formula	symmetry	system	method	remark	result	measured
PdIn4Sb	C2/m	-	HSE06	-	density of states within about 0.2 eV of the Fermi level 0.368 states/eV per atom	-
BiGaF6	R-3	-	r2SCAN	-	volume 14.5 Å³/atom	-
BaMgLa2O5	Immm	-	OFR2	-	volume 15.2 Å³/atom	-
Hf2N2Se	P6_3/mmc	-0.75% equibiaxial strain in (0001)	r2SCAN	-	lowest optical phonon at the zone centre (negative if imaginary) 51.72 cm⁻¹	-
ZrTi2AgN	P4/mmm	-	HSE06	-	volume 15.2 Å³/atom	-
CdGaSbSe	R3m	-3% equibiaxial strain in (0001)	MS-PBEl	-	volume 28.0 Å³/atom	-
SnPtS2Te2	P2/m	uniaxial strain ε = -2.4% along [100]	r²SCAN+D3(BJ)	-	energy relative to the unstrained cell 0.982 meV/atom; uniaxial stress, positive in tension -0.493 GPa	-
ordered Al0.8Ga0.2N	Immm	-3.6% equibiaxial strain in (001)	r²SCAN+D4	-	energy relative to the unstrained cell 51.30 meV/atom; mean in-plane stress, positive in tension -28.86 GPa	-
NbTiC	P4/nmm	-	optB86b-vdW	-	theoretical band gap 0.00 eV	-
Hf2PdSi2	Immm	P = 3 GPa	HSEsol	-	density of states within about 0.2 eV of the Fermi level 0.389 states/eV per atom	-
L12 Pt3Cu	Pm-3m	-	optPBE-vdW	-	volume 15.0 Å³/atom	-
Ga2Te5	I4/m	+2.4% shear strain between [001] and [110]	r2SCAN	-	static dielectric constant 21.6	-
InAl4PAs4	R3m	-0.75% uniaxial strain along [0001]	OFR2	-	energy relative to the unstrained cell 0.616 meV/atom; uniaxial stress, positive in tension -0.970 GPa	-
MgPd3Ag2	P-3m1	-	HSE06	-	volume 16.1 Å³/atom	-
MoTiSiGe3	C2	-	MS0	doubtful: it includes the strain energy of another functional's geometry	formation energy -0.29 eV/atom	-
CuAl	Amm2	-	r2SCAN	-	formation energy -0.03 eV/atom	CuAl (η2, C2/m): formation enthalpy = -39.9 kJ/mol